crystal  system  functional  remark  thermochemical reaction threshold ΔE(0 K) [eV]
gas-phase ion-pair formation e⁻ + Ir(allyl)(CO) → Ir(allyl)⁻ + CO⁺ + e⁻  -  ωB97M-V//ωB97X-D3(BJ)  not checked against measurements; unsure, as CCSD(T) disagrees  16.01
dissociative electron attachment to gas-phase AsF2Br yielding AsFBr⁻ + F  -  PBE0-D3(BJ)//ωB97X-D3(BJ)  not checked against measurements; a ground state's spin is unsure  3.09
dissociative electron attachment to gas-phase NbO(NH2)2 yielding Nb(NH2)2⁻ + O  -  PBE0-D3(BJ)//ωB97X-D3(BJ)  not checked against measurements  7.32
neutral F loss channel in DEA to gaseous BF2(OH2) leaving BF(OH2)⁻ as a loosely bound complex  -  B2GP-PLYP-D3(BJ)//ωB97X-D3(BJ)  not checked against measurements  2.59
the gas-phase ion-pair formation e⁻ + Pd(O2CH) → Pd⁺ + O2CH⁻ + e⁻  -  PBE0-D3(BJ)//ωB97X-D3(BJ)  not checked against measurements  7.86
dissociative attachment of an electron to an isolated Ti(OH) molecule yielding OH⁻ and atomic Ti  -  ωB97M-V//ωB97X-D3(BJ)  not checked against measurements; a ground state's spin is unsure  2.66
gas-phase DEA channel Si(SiH3)F2 + e⁻ → SiF2⁻ + SiH3  -  B2GP-PLYP-D3(BJ)//ωB97X-D3(BJ)  not checked against measurements  0.96
reaction InF(NH2)2(g) + e⁻ → InF(NH2)(g) + NH2⁻(g)  -  r2SCAN-D4//ωB97X-D3(BJ)  not checked against measurements  2.16
the gas-phase dissociative electron attachment e⁻ + TiH3Cl → TiH3 + Cl⁻  -  PBE0-D3(BJ)//ωB97X-D3(BJ)  not checked against measurements  0.88
the gas-phase dissociative ionization e⁻ + CuH2 → CuH⁺ + H + 2 e⁻  -  CCSD(T)//ωB97X-D3(BJ)  not checked against measurements  10.69
reaction SF5Br(g) + e⁻ → SF4Br⁺(g, loosely bound complex) + F⁻(g) + e⁻  -  ωB97M-V//ωB97X-D3(BJ)  not checked against measurements  9.37
gas-phase dissociative electron attachment e⁻ + Hdmap → CH3CH(CH2)OH⁻ + NMe2  parent molecule: 1-dimethylamino-2-propanol  ωB97M-V//ωB97X-D3(BJ)  not checked against measurements  2.79
the gas-phase ion-pair formation e⁻ + As(OEt) → As⁻ + OEt⁺ (rearranged) + e⁻  -  CCSD(T)//ωB97X-D3(BJ)  not checked against measurements  8.26
gas-phase dissociative electron attachment e⁻ + MeCHO → HCO⁻ + CH3  parent molecule: acetaldehyde  CCSD(T)//ωB97X-D3(BJ)  not checked against measurements  3.24
formation of the InBr⁺/O⁻ ion pair in electron collisions with free InOBr molecules  -  B2GP-PLYP-D3(BJ)//ωB97X-D3(BJ)  not checked against measurements  10.09
dissociative electron attachment to gas-phase C2F5CN yielding F⁻ and CF2CF2CN  parent molecule: pentafluoropropionitrile  r2SCAN-D4//ωB97X-D3(BJ)  not checked against measurements  1.88